transition-state theory on PBEsol with r2SCAN+rVV10's prefactor run on isolated Ir adatom on Cu(111) under 3% biaxial compressive strain (remark: not checked against measurements; only a scale, as the barrier is under 3 kT) finished: per-path rate constant for hopping in the lowest-barrier direction at 250 °C = 1.8e+11 s⁻¹, per-path rate constant for hopping in the lowest-barrier direction at 400 °C = 3e+11 s⁻¹
transition-state theory on PBEsol with r2SCAN+rVV10's prefactor run on individual Pd atom on the (110) surface of Ta (remark: the same calculation in r2SCAN+rVV10 missed its lab check on barriers) finished: per-path rate constant for hopping in the lowest-barrier direction at 25 °C = 1400 s⁻¹, per-path rate constant for hopping in the lowest-barrier direction at 100 °C = 92000 s⁻¹, per-path rate constant for hopping in the lowest-barrier direction at 250 °C = 1.1e+07 s⁻¹, per-path rate constant for hopping in the lowest-barrier direction at 400 °C = 1.5e+08 s⁻¹
transition-state theory on r2SCAN+rVV10 with PBEsol's prefactor run on single Rh adatom on a bilayer of Ru adopting the in-plane lattice of Rh(111) (remark: not checked against measurements; the slab's magnetism may be an artefact; the added element's arrangement is assumed) finished: per-path rate constant for hopping in the lowest-barrier direction at 25 °C = 17000 s⁻¹, per-path rate constant for hopping in the lowest-barrier direction at 100 °C = 770000 s⁻¹, per-path rate constant for hopping in the lowest-barrier direction at 250 °C = 6.1e+07 s⁻¹, per-path rate constant for hopping in the lowest-barrier direction at 400 °C = 6.9e+08 s⁻¹
transition-state theory on RPBE with rev-vdW-DF2's prefactor run on single Zn atom adsorbed on clean TiN(111) with Ti as the outermost layer (remark: the same calculation in r2SCAN+rVV10 missed its lab check on barriers; the slab's magnetism may be an artefact; only a scale, as the barrier is under 3 kT) finished: per-path rate constant for hopping in the lowest-barrier direction at 250 °C = 1.8e+11 s⁻¹, per-path rate constant for hopping in the lowest-barrier direction at 400 °C = 3.1e+11 s⁻¹
transition-state theory on RPBE with r2SCAN+rVV10's prefactor run on a single Cu adatom on Ru(0001) with Cu in a quarter of its top layer (remark: not checked against measurements; the added element's arrangement is assumed) finished: per-path rate constant for hopping in the lowest-barrier direction at 25 °C = 3e+08 s⁻¹, per-path rate constant for hopping in the lowest-barrier direction at 100 °C = 1.8e+09 s⁻¹, per-path rate constant for hopping in the lowest-barrier direction at 250 °C = 1.3e+10 s⁻¹, per-path rate constant for hopping in the lowest-barrier direction at 400 °C = 4e+10 s⁻¹
transition-state theory on PBEsol with r2SCAN+rVV10's prefactor run on individual Co atom on the (111) surface of Ag (remark: the same calculation in r2SCAN+rVV10 missed its lab check on barriers; only a scale, as the barrier is under 3 kT) finished: per-path rate constant for hopping in the lowest-barrier direction at 25 °C = 1.3e+11 s⁻¹, per-path rate constant for hopping in the lowest-barrier direction at 100 °C = 2.3e+11 s⁻¹, per-path rate constant for hopping in the lowest-barrier direction at 250 °C = 4.3e+11 s⁻¹, per-path rate constant for hopping in the lowest-barrier direction at 400 °C = 6.1e+11 s⁻¹
transition-state theory on RPBE with r2SCAN+rVV10's prefactor run on single Cu adatom on one layer of pseudomorphic W on Mo(110) (remark: not checked against measurements; the added element's arrangement is assumed) finished: per-path rate constant for hopping in the lowest-barrier direction at 25 °C = 3e+07 s⁻¹, per-path rate constant for hopping in the lowest-barrier direction at 100 °C = 2.4e+08 s⁻¹, per-path rate constant for hopping in the lowest-barrier direction at 250 °C = 2.7e+09 s⁻¹, per-path rate constant for hopping in the lowest-barrier direction at 400 °C = 1e+10 s⁻¹
transition-state theory on r2SCAN+rVV10 run on single Ru adatom on one layer of pseudomorphic Pd on W(110) (remark: not checked against measurements; the added element's arrangement is assumed) finished: per-path rate constant for hopping in the lowest-barrier direction at 25 °C = 390000 s⁻¹, per-path rate constant for hopping in the lowest-barrier direction at 100 °C = 9e+06 s⁻¹, per-path rate constant for hopping in the lowest-barrier direction at 250 °C = 3.2e+08 s⁻¹, per-path rate constant for hopping in the lowest-barrier direction at 400 °C = 2.3e+09 s⁻¹
transition-state theory on RPBE run on a single Co adatom on one layer of pseudomorphic Ni on Co(0001) (remark: not checked against measurements; the added element's arrangement is assumed; only a scale, as the barrier is under 3 kT) finished: per-path rate constant for hopping in the lowest-barrier direction at 250 °C = 2.7e+11 s⁻¹, per-path rate constant for hopping in the lowest-barrier direction at 400 °C = 4.5e+11 s⁻¹
transition-state theory on PBEsol with r2SCAN+rVV10's prefactor run on isolated Mo atom on Cl–Si(111) with one Cl bonded to every outermost Si atom (remark: the same calculation in r2SCAN+rVV10 missed its lab check on barriers; it has partly or wholly broken a bond of the surface; assumes that the spin changes freely along the path) finished: per-path rate constant for hopping in the lowest-barrier direction at 25 °C = 1.7e-10 s⁻¹, per-path rate constant for hopping in the lowest-barrier direction at 100 °C = 6.3e-06 s⁻¹, per-path rate constant for hopping in the lowest-barrier direction at 250 °C = 1.0 s⁻¹, per-path rate constant for hopping in the lowest-barrier direction at 400 °C = 760 s⁻¹
transition-state theory on RPBE with PBEsol's prefactor run on a single N adatom on Ti(0001) (remark: the same calculation in r2SCAN+rVV10 missed its lab check on barriers) finished: per-path rate constant for hopping in the lowest-barrier direction at 25 °C = 500 s⁻¹, per-path rate constant for hopping in the lowest-barrier direction at 100 °C = 57000 s⁻¹, per-path rate constant for hopping in the lowest-barrier direction at 250 °C = 1.3e+07 s⁻¹, per-path rate constant for hopping in the lowest-barrier direction at 400 °C = 2.7e+08 s⁻¹
transition-state theory on r2SCAN+rVV10 run on Al self-adatom on Al(111) with 25 at.% Ta in the outermost layer (remark: not checked against measurements; the added element's arrangement is assumed) finished: per-path rate constant for hopping in the lowest-barrier direction at 25 °C = 1.3e+06 s⁻¹, per-path rate constant for hopping in the lowest-barrier direction at 100 °C = 2.3e+07 s⁻¹, per-path rate constant for hopping in the lowest-barrier direction at 250 °C = 5.8e+08 s⁻¹, per-path rate constant for hopping in the lowest-barrier direction at 400 °C = 3.5e+09 s⁻¹